Simulation summary

crystal, space group, case, theory, remark, result
LaRhSi(001) surface, #198, film thickness 6.3 Å, HSE, doubtful: it includes the strain energy of another functional's geometry, surface energy 1.4 J/m2
TaNb6C2N5, P-6m2, -, TPSS, -, density of states within about 0.4 eV of the Fermi level 0.384 states/eV per atom
ScCu6O8, Fm-3m, -, EV93, -, density of states within about 0.4 eV of the Fermi level 0.433 states/eV per atom
Ti7Cr6(10-11) surface, #166, film thickness 8.2 Å, GGA-PBEsol, -, surface energy 2.6 J/m2
Zn4In4PO9, #8, widely separated impurity pair, HISS, "doubtful: the moment doesn't fit the electron count, so bands are partly filled on this k-mesh", calculated widest gap near the Fermi level 0.484 eV; calculated gap between filled and empty levels 0.000 eV; net spin moment of the cell 1.5 μB; largest spin moment on one atom 0.528 μB
Ti5Cu3, #229, -, GGA-PBEsol, "doubtful: the average over energy may be far from the value at the Fermi level itself, and can even change the other way", density of states within about 0.4 eV of the Fermi level 1.507 states/eV per atom
MgSbSe2I(100) surface, #12, film thickness 13.2 Å, HSE, -, surface energy 0.1 J/m2
CrAg3S4, I-42m, "Br substituting for S, 1 in 16", vdW-DF-C09, doubtful: it includes the strain energy of another functional's geometry, substitution energy -0.3 eV
La2Pd5P2, #123, "neutral C interstitial (C_i), 36-atom supercell, referenced to the pure elements", optB88-vdW, doubtful: it includes the strain energy of another functional's geometry, formation energy 2.1 eV
SnSi6, Cm, -, HSE, -, calculated widest gap near the Fermi level 0.406 eV; calculated gap between filled and empty levels 0.406 eV
MgCd3Te4, #215, "S substitutional on Te (STe), 1/16 substitution", PET-OMat-S (machine-learned potential), -, substitution energy -0.4 eV
Bi4Sb2SeTe8, -, "neutral Se on the Sb site (SeSb) in a sheet, calculated in a cell of 30 atoms", r²SCAN, -, height between the outermost atoms 7.607 Å; mean outward shift of the defect site's first shell of neighbours 0.140 Å; largest shift of a host atom 0.522 Å